Simulation summary

Task: estimate the DFT-r2SCAN result for NbV2Rh (space group Ama2).
Answer: interband ε2 at 0.5 eV 108, interband ε2 at 0.75 eV 87, interband ε2 at 1 eV 60, interband ε2 at 1.25 eV 56, interband ε2 at 1.5 eV 59 and interband ε2 at 2 eV 41

Q: What does DFT-r2SCAN give for Y2ZnIn3 (space group Pmm2)?
A: The interband ε2 at 0.5 eV is 32, the interband ε2 at 0.75 eV is 26, the interband ε2 at 1 eV is 23, the interband ε2 at 1.25 eV is 21, the interband ε2 at 1.5 eV is 20 and the interband ε2 at 2 eV is 24.

Task: estimate the DFT-r2SCAN result for CeB2C (space group R-3m).
Answer: interband ε2 at 0.5 eV 34, interband ε2 at 0.75 eV 31, interband ε2 at 1 eV 24, interband ε2 at 1.25 eV 22, interband ε2 at 1.5 eV 20 and interband ε2 at 2 eV 15

Task: estimate the DFT-r2SCAN result for Sc3TiSn2C2 (space group P3m1).
Answer: interband ε2 at 3 eV 12 and interband ε2 at 5 eV 9.5

Task: estimate the DFT-r2SCAN result for YRh6Si4 (space group P-6m2).
Answer: interband ε2 at 0.5 eV 26, interband ε2 at 0.75 eV 35, interband ε2 at 1 eV 30, interband ε2 at 1.25 eV 28, interband ε2 at 1.5 eV 26 and interband ε2 at 2 eV 22

Task: estimate the DFT-r2SCAN result for Co2PdP (space group Cmcm).
Answer: interband ε2 at 3 eV 11 and interband ε2 at 5 eV 8.1

Q: What does DFT-r2SCAN give for Y12Ni5Sn (space group Immm)?
A: The interband ε2 at 3 eV is 12 and the interband ε2 at 5 eV is 5.5.

Q: What does DFT-r2SCAN give for EuPtGe3 (space group I4mm)?
A: The interband ε2 at 0.5 eV is 92, the interband ε2 at 0.75 eV is 42, the interband ε2 at 1 eV is 27, the interband ε2 at 1.25 eV is 21, the interband ε2 at 1.5 eV is 25 and the interband ε2 at 2 eV is 18.

Q: What does DFT-r2SCAN give for BaCuGe2 (space group R-3m)?
A: The interband ε2 at 3 eV is 14 and the interband ε2 at 5 eV is 6.4.

Q: What does r2SCAN+U give for Sr2CuRuO6 (space group I4/m)?
A: The interband ε2 at 3 eV is 6.4 and the interband ε2 at 5 eV is 5.9.

Task: estimate the DFT-r2SCAN result for Cu2PdGa (space group P4/mmm).
Answer: interband ε2 at 0.5 eV 43, interband ε2 at 0.75 eV 45, interband ε2 at 1 eV 25, interband ε2 at 1.25 eV 14, interband ε2 at 1.5 eV 11 and interband ε2 at 2 eV 13

Task: estimate the DFT-r2SCAN result for Sr4CdTl3 (space group I4/mmm).
Answer: interband ε2 at 0.5 eV 67, interband ε2 at 0.75 eV 29, interband ε2 at 1 eV 22, interband ε2 at 1.25 eV 21, interband ε2 at 1.5 eV 14 and interband ε2 at 2 eV 6.9